According to r²SCAN, La2Cu2Au3 in Cmcm has an avg. Bader charge (La) of 1.62 e, an avg. Bader charge (Cu) of -0.07 e and an avg. Bader charge (Au) of -1.03 e.

According to r²SCAN, Na2LiIrH6 in P-3m1 has an avg. Bader charge (Na) of 0.86 e, an avg. Bader charge (Li) of 0.88 e, an avg. Bader charge (Ir) of -0.08 e and an avg. Bader charge (H) of -0.42 e.

According to r2SCAN+U, BiCu3Co4O12 in Im-3 has an avg. Bader charge (Bi) of 2.05 e, an avg. Bader charge (Cu) of 1.31 e, an avg. Bader charge (Co) of 1.58 e and an avg. Bader charge (O) of -1.02 e.

According to r2SCAN+rVV10, TlAgBiBr5 in C2/c has an avg. Bader charge (Tl) of 0.71 e, an avg. Bader charge (Ag) of 0.50 e, an avg. Bader charge (Bi) of 1.53 e and an avg. Bader charge (Br) of -0.55 e.

At the r²SCAN level, MnRhAs in P-62m shows an avg. Bader charge (Mn) of 0.97 e, an avg. Bader charge (Rh) of -0.44 e and an avg. Bader charge (As) of -0.52 e.

According to r²SCAN, Ni4Rh4Zn in I4/mmm has an avg. Bader charge (Ni) of 0.12 e, an avg. Bader charge (Rh) of -0.22 e and an avg. Bader charge (Zn) of 0.43 e.

According to r2SCAN+rVV10, MnFe2Te3 in P2_1/m has an avg. Bader charge (Mn) of 0.83 e, an avg. Bader charge (Fe) of 0.46 e and an avg. Bader charge (Te) of -0.58 e.

At the r²SCAN level, Ra2AmNbO6 in Fm-3m shows an avg. Bader charge (Ra) of 1.62 e, an avg. Bader charge (Am) of 2.04 e, an avg. Bader charge (Nb) of 2.84 e and an avg. Bader charge (O) of -1.35 e.

According to r²SCAN, iron diboride in Pnma has an avg. Bader charge (Fe) of 0.30 e and an avg. Bader charge (B) of -0.15 e.

At the r2SCAN+U level, NiRhO2 in R-3m shows an avg. Bader charge (Ni) of 1.38 e, an avg. Bader charge (Rh) of 0.68 e and an avg. Bader charge (O) of -1.03 e.

At the r2SCAN+U+rVV10 level, MnPuCl6 in C2/m shows an avg. Bader charge (Mn) of 1.48 e, an avg. Bader charge (Pu) of 2.26 e and an avg. Bader charge (Cl) of -0.62 e.

At the r2SCAN+rVV10 level, Rb3TlBi2Se6 in C2/m shows an avg. Bader charge (Rb) of 0.78 e, an avg. Bader charge (Tl) of 0.88 e, an avg. Bader charge (Bi) of 1.19 e and an avg. Bader charge (Se) of -0.93 e.

At the r2SCAN+rVV10 level, RbCeCdTe3 in Cmcm shows an avg. Bader charge (Rb) of 0.81 e, an avg. Bader charge (Ce) of 1.70 e, an avg. Bader charge (Cd) of 0.46 e and an avg. Bader charge (Te) of -0.99 e.

According to r²SCAN, Ca8Pd2Pt in Cm has an avg. Bader charge (Ca) of 1.10 e, an avg. Bader charge (Pd) of -2.89 e and an avg. Bader charge (Pt) of -2.97 e.

At the r2SCAN+rVV10 level, AcBrCl2 in Pm shows an avg. Bader charge (Ac) of 2.24 e, an avg. Bader charge (Br) of -0.71 e and an avg. Bader charge (Cl) of -0.77 e.

At the r²SCAN level, Nb6PdAu in Pm-3 shows an avg. Bader charge (Nb) of 0.56 e, an avg. Bader charge (Pd) of -1.54 e and an avg. Bader charge (Au) of -1.82 e.